* (001)-oriented Ag surface, 12.2 Å film: SCC-DFTB (tight binding) specific surface energy 1.20 J m⁻²; vs expt.: Ag (Fm-3m): mean surface energy = 1.14 J/m²
* CdSeO4 [Cmcm, #63]: PBE heat of formation -0.83 eV atom⁻¹; vs expt.: CdSeO4 (phase not stated): formation enthalpy = -151.3 kcal/mol (298 K)
* Sb4Se3SI4 [Pm, #6]: PET-MAD-S 1.6+D3(BJ) (machine-learned potential) heat of formation -0.50 eV atom⁻¹
* fcc Mg, neutral interstitial O, 27-atom cell: PBEsol DOS near E_F (about ±0.4 eV) 0.472 states/eV per atom